DFT results

LAK on r2SCAN geometries run on amorphous InGaZnO4 of low density (5.24 g/cm³), O atom (bonded to 2 Ga and 1 Zn; 2.74 Å from the defect) at interstitial H (charge -1; as H on metal; nearest metals Zn at 1.7 Å, Zn at 1.8 Å, Zn at 2.9 Å, In at 3.0 Å and Ga at 3.6 Å) (remark: such values missed their lab check; a learned potential made the glass; usually not the lowest form at this charge; includes a lasting rearrangement of the glass) finished: ¹⁷O NMR quadrupolar coupling parameter C_Q = 5.31 MHz